Computed values

BaPdS (#194) by DFT-r2SCAN → average volume per atom 24 Å^3/atom
TbScFe2Si4 (#11), (100) surface plane, different surface termination, without spin polarization by DFT-r2SCAN → surface energy 1.5 J m-2
TmAgS2 (#109) by a search for surface states (r2SCAN) (remark: a learned potential puts a cut that couldn't be used 0.08 J/m² lower; 4f levels left out) → calculated extension of empty surface states into the gap from the conduction band edge 0.08 eV, calculated band gap narrowing due to occupied surface states 0.00 eV, calculated portion of the bandgap spanned by surface states 0.08 eV
Co5Ir2Pd8 (#2) by DFT-r2SCAN → formation energy per atom 0.0 eV per atom
V2O5 (P4/n), element: Li by the filling of voids (r2SCAN) → incorporated Li content x (atoms/f.u.) 1
Ca5CuO6 (#12), (131) surface plane by r2SCAN+U+rVV10 → surface energy 0.8 J m-2
Sc2ON (#194) by DFT-r2SCAN → formation energy per atom -2.7 eV per atom
CsRb3Cd4Cl12 (#6), (001) surface plane by r2SCAN+rVV10 → surface energy 0.4 J m-2
CsY3Te4 (#160) by r2SCAN+rVV10 → B0 43 GPa
BaZnH4 (#62) by G0W0@r2SCAN (with r2SCAN's spin-orbit coupling added) → calculated minimum direct band gap (G0W0+SOC) 4.97 eV, calculated offset of the smallest direct gap above the band gap in G0W0 with SOC 0.03 eV
SrGa2Br6 (#146) by vdW-DF-cx → average volume per atom 34 Å^3/atom
Ti4CuAu3 (#99), point defect Vac_Cu[0], Cu-rich by DFT-r2SCAN → ΔEf 1.1 eV
LiAgP2S6 (C2/m) by r2SCAN+rVV10 → shear modulus G 9 GPa, Young's modulus (Y) 25 GPa
CaSc2Hf2N5 (#12), (31-2) surface plane by DFT-r2SCAN → work function φ 2.0 eV
Bi4TiS8 (#216) by DFT-r2SCAN → average volume per atom 28 Å^3/atom
Y8Rh3Pt21 (#225) by DFT-r2SCAN (remark: the magnetic order is undecided) → magnetic moment per atom 0.0 μB per atom
Sr3IrO6 (#167) by DFT-r2SCAN → B0 93 GPa
Hf3TaWSi3N (P-31m), (2-1-12) surface by DFT-PBEsol → work function φ 4.0 eV
Ta3Co8Ni (#123) by DFT-r2SCAN → largest local moment 0.84 Bohr magnetons, μ0M 0.37 T, absolute DOS spin polarization at EF 89 %, energy advantage of parallel spin alignment over the best alternative arrangement 17.7 meV per magnetic atom
LiCdAlP2 (I212121), (101) surface by DFT-r2SCAN (remark: may be polar) → surface energy 0.9 J m-2
MgCu3 (#160), (10-11) surface plane by DFT-r2SCAN → surface energy 1.4 J m-2
Gd2W4O15 (#14) by DFT-HSE06 → calculated band gap 5.5 eV
Sr2HfGeO6 (#87), (103) surface plane by DFT-r2SCAN → surface energy 1.3 J m-2
LiVO2(OH)2 (C2/c) by r2SCAN+rVV10 → ρ_calc 2.93 g cm⁻³, energy relative to competing phases 18 meV atom⁻¹, atomization energy per atom 4.81 eV per atom